According to harmonic transition-state theory on RPBE//rev-vdW-DF2, the surface reaction CH₃CH₂OH_ads → CH₂CH₂OH_ads + H_ads on Rh(111) with 3.0 × 10¹⁴ cm⁻² of preadsorbed CH₂CHCH₂ (A = 1.01 nm²) has a log10 of the reverse rate coefficient in s⁻¹ per surface site at 300 °C, for unit coverages of the reacting species of 6.4.

At the harmonic transition-state theory on RPBE//rev-vdW-DF2 level, the reaction Ru(chd)* → Ru(cyclo[CH₂CHCHCHCHCH])* + H* on Ru(101̄5) (chd: 1,3-cyclohexadiene) (remark: an adsorbate's ring lies on the surface, and has nearly left its metal) shows a log10 of the reverse rate coefficient in s⁻¹ per surface site at 300 °C, for unit coverages of the reacting species of 6.3.